At the DFT (r2SCAN) level, monoclinic RbPu(CO3)2 (C2/c, monoclinic) shows an energy above hull of 0.0 meV/atom, a cohesive energy of 5.83 eV/atom, a density of 5.15 g/cm³ and a formation energy with spin-orbit coupling of -2.194 eV/atom.